[r2SCAN+rVV10] α-cristobalite SiO2(101) with a single-silanol density of 4.9 nm⁻², band of the O-H stretch of hydrogen-bonded OH bonded to Si (one mode per cell) at the reacting site before the step Zn-O-H* + Hf(NMe2)4 → Zn-O-Hf(NMe2)3* + HNMe2 (earlier: ZnMe2 binds at O-H and loses Me as CH4, then H2O replaces the grafted group's Me with OH, releasing CH4), 1.6 nm² supercell (remark: such values missed their lab check in r2SCAN+rVV10): vibrational frequency in the harmonic approximation = 2988 1/cm, harmonic freq. (deuterated, H → D) = 2187 1/cm
[DFT-PBEsol] hydroxylated monoclinic HfO2(-111) slab carrying 2.3 bridging and 2.3 terminal OH groups per square nanometer, band of the Hf-F stretch of F bonded to Hf and Mo (the higher in wavenumber of 2 such; 2 modes per cell) at the reacting site before the step O-MoF5* + H2O → O-MoF4(OH)* + HF (earlier: MoF6 binds at O-H and loses F as HF), 1.3 nm² supercell (remark: such values missed their lab check in r2SCAN+rVV10; other bonds also changed, which the equation doesn't show; less sure, as it couples to atoms that were held): intensity-weighted harmonic frequency ΣI_iω_i/ΣI_i = 456 1/cm
[rev-vdW-DF2] clean Si(001)-(2×1) surface, band of the wag of GeH2 bonded to C and Si (mixed with the rock of CH3 bonded to Ge; one mode per cell) at the reacting site after the step GeH3CH3(g) → GeH2CH3* + H* (at the two atoms of one dimer (bare Si and bare Si)), 2.4 nm² supercell (remark: the product may have lower forms): vibrational frequency in the harmonic approximation = 623 1/cm
[HSE06 at r2SCAN's lattice] alpha-Al2O3 in R-3c, nearest-neighbor La_Al–C_Al pair, charge -1, C1 symmetry, local vibrational mode: the highest of 2 (remark: its lab check passed, but had no case like this): vibrational frequency in the harmonic approximation = 1188 1/cm
[r2SCAN+rVV10] β-Si3N4(0001) with 6.0 NH2 and 6.0 NH per nm², band of the N-H stretch of hydrogen-bonded NH2 bonded to Hf and Si (one mode per cell) at the reacting site before the step N-HfCl3* + NH3 → N-HfCl2(NH2)* + HCl (earlier: HfCl4 binds at N-H and loses Cl as HCl), 1.5 nm² cell (remark: such values missed their lab check in r2SCAN+rVV10): vibrational frequency in the harmonic approximation = 3320 1/cm, harmonic freq. (deuterated, H → D) = 2412 1/cm
[DFT-PBEsol] amorphous InGaZnO4 surface model (OH coverage = 6.9 nm⁻²), band of the O-H stretch of OH bonded to Ga and Ti (one mode per cell) at the reacting site after the step O-H* + TiCl4 → O-TiCl3* + HCl, 1.2 nm² supercell (remark: such values missed their lab check in r2SCAN+rVV10; one small patch, and a learned potential made the glass; the product may have lower forms): vibrational frequency in the harmonic approximation = 3591 1/cm
[RPBE at r2SCAN's lattice] 3C-SiC in F-43m, Si_i center, 3C polytype, charge 0, C2v symmetry, local vibrational mode: the 3rd highest of 4, mostly of atoms other than the defect's Si, in a phonon gap (remark: its lab check passed, but had no case like this): vibrational frequency in the harmonic approximation = 685 1/cm